Within B2GP-PLYP-D3(BJ)//ωB97X-D3(BJ), the gas-phase dissociative ionization e⁻ + BMeI2 → BI2⁺ + CH3 + 2 e⁻ (remark: not checked against measurements) is found to have a 0 K thermochemical threshold energy of 11.01 eV. Within CCSD(T)//ωB97X-D3(BJ), the GeCl2⁻ + H2O channel of dissociative attachment to GeCl2(OH2) in the gas phase (remark: not checked against measurements) is found to have a 0 K thermochemical threshold energy of -0.94 eV. the polar dissociation of an isolated SiH2ClBr molecule to SiH2Br⁺ and Cl⁻ by electron impact was studied in r2SCAN-D4//ωB97X-D3(BJ) (remark: not checked against measurements), where its 0 K thermochemical threshold energy equals 8.93 eV. electron-attachment-induced dissociation of gaseous PdBr into Br⁻ and a neutral palladium atom was studied in r2SCAN-D4//ωB97X-D3(BJ) (remark: not checked against measurements), where its 0 K thermochemical threshold energy equals -0.52 eV. Within B2GP-PLYP-D3(BJ)//ωB97X-D3(BJ), the gas-phase dissociative ionization e⁻ + B(SiMe3)Cl2 → B(SiMe3)Cl + Cl⁺ + 2 e⁻ (remark: not checked against measurements) is found to have a 0 K thermochemical threshold energy of 17.93 eV. the gas-phase ion-pair formation e⁻ + Sn(O)Me → SnMe⁺ + O⁻ + e⁻ was studied in r2SCAN-D4//ωB97X-D3(BJ) (remark: not checked against measurements), where its 0 K thermochemical threshold energy equals 9.33 eV. Within r2SCAN-D4//ωB97X-D3(BJ), the gas-phase dissociative electron attachment e⁻ + Hf(tBu)(OMe)3 → Hf(tBu)(OMe)2 + OCH3⁻ (remark: not checked against measurements) is found to have a 0 K thermochemical threshold energy of 3.72 eV. dissociative electron ionisation of an isolated WO2I molecule giving neutral WOI, O⁺ and 2 outgoing electrons was studied in CCSD(T)//ωB97X-D3(BJ) (remark: not checked against measurements; a large triples correction), where its 0 K thermochemical threshold energy equals 20.62 eV. Within PBE0-D3(BJ)//ωB97X-D3(BJ), the gas-phase dissociative ionization e⁻ + Zr(NH2)3(NMe2) → Zr(NH2)3 + NMe2⁺ + 2 e⁻ (remark: not checked against measurements; a ground state's spin is unsure; the ion is taken intact, though it has a lower isomer) is found to have a 0 K thermochemical threshold energy of 12.26 eV. Within r2SCAN-D4//ωB97X-D3(BJ), the gas-phase DEA channel SiH(NSi2H6) + e⁻ → SiH + NSi2H6⁻ (remark: not checked against measurements) is found to have a 0 K thermochemical threshold energy of 1.53 eV. the gas-phase dissociative ionization e⁻ + GeMe2F2 → GeMeF2⁺ + CH3 + 2 e⁻ was studied in ωB97M-V//ωB97X-D3(BJ) (remark: not checked against measurements), where its 0 K thermochemical threshold energy equals 11.74 eV. Within B2GP-PLYP-D3(BJ)//ωB97X-D3(BJ), the gas-phase ion-pair formation e⁻ + CF3CF2CHF2 → CF3CF2CHF⁺ + F⁻ + e⁻ (parent molecule: 1,1,1,2,2,3,3-heptafluoropropane) (remark: not checked against measurements) is found to have a 0 K thermochemical threshold energy of 11.10 eV. the AlCl⁻ + SiH3O channel of dissociative attachment to AlCl(OSiH3) in the gas phase was studied in B2GP-PLYP-D3(BJ)//ωB97X-D3(BJ) (remark: not checked against measurements), where its 0 K thermochemical threshold energy equals 3.71 eV. Cl-atom loss on electron ionization of gaseous SnClI3 (products: SnI3⁺ + Cl + 2 e⁻) was studied in B2GP-PLYP-D3(BJ)//ωB97X-D3(BJ) (remark: not checked against measurements), where its 0 K thermochemical threshold energy equals 10.96 eV. Within r2SCAN-D4//ωB97X-D3(BJ), dissociative electron ionisation of an isolated IrClBr3 molecule giving neutral IrClBr2, Br⁺ and 2 outgoing electrons (remark: not checked against measurements; a ground state's spin is unsure) is found to have a 0 K thermochemical threshold energy of 13.81 eV. Within CCSD(T)//ωB97X-D3(BJ), the gas-phase dissociative ionization e⁻ + SbO2(OH) → SbO2 + OH⁺ + 2 e⁻ (remark: not checked against measurements) is found to have a 0 K thermochemical threshold energy of 15.96 eV.